Computed values

MoTi3CN in Imm2, under uniaxial strain of -3% in the [010] direction
functional: r²SCAN
d_max from N to its first coordination shell: 2.104 Å
average strain perpendicular to the loading direction: 0.704 %

GaSc2YN4 in C2/m, under uniaxial strain of -3.6% in the [001] direction
functional: PBEsol
d_max from N to its first coordination shell: 2.686 Å
average strain perpendicular to the loading direction: 1.284 %

NbTaN2 in Amm2
functional: r²SCAN
d_max from N to its first coordination shell: 2.232 Å

orthorhombic MgGeN2 in Pna21, (001)-plane biaxial strain: -1.5%
functional: PBEsol
d_max from N to its first coordination shell: 2.094 Å
strain along the (001) plane normal: 0.958 %

GaInN2 in Pmc21, under uniaxial strain of +0.75% in the [010] direction
functional: PBEsol
d_max from N to its first coordination shell: 2.171 Å
average strain perpendicular to the loading direction: -0.226 %

MoHfN2 in Pnnm, under uniaxial strain of -1% in the [010] direction
functional: PBEsol
d_max from N to its first coordination shell: 2.222 Å
average strain perpendicular to the loading direction: 0.290 %

ZrTi2N3 in C2/m, +1.2% biaxial strain in the (010) plane
functional: r²SCAN
d_max from N to its first coordination shell: 2.312 Å
strain along the (010) plane normal: -0.761 %

B2NP in Cm, under uniaxial strain of -2.4% in the [001] direction
functional: PBE+D3(BJ)
d_max from N to its first coordination shell: 1.528 Å
average strain perpendicular to the loading direction: 0.548 %

Ga5InN6 in Cm, under uniaxial strain of +2% in the [001] direction
functional: r²SCAN
d_max from N to its first coordination shell: 2.161 Å
average strain perpendicular to the loading direction: -0.397 %

HfSnGeSi3N8 in Pm, at 3 GPa
functional: PBE
d_max from N to its first coordination shell: 2.064 Å
(V − V0)/V0: -2.207 %

Ti2CN in Pmmn, +0.8% uniaxial strain along [010]
functional: r²SCAN
d_max from N to its first coordination shell: 2.160 Å
average strain perpendicular to the loading direction: -0.146 %

TiHfN in Cmmm, (010)-plane biaxial strain: -3%
functional: PBE
d_max from N to its first coordination shell: 2.226 Å
strain along the (010) plane normal: 1.778 %